Calculated properties

At the HSE06 on r²SCAN geometries level, an In atom (bonded to 6 O at 2.13 to 2.36 Å) in amorphous InGaZnO4 (cooled at 3 K/ps) (defect-free, quenched sample 4) (remark: such values missed their lab check, which had only other elements; a learned potential made the glass) shows a ¹¹⁵In quadrupole coupling C_Q (eQV_zz/h) of 258 MHz.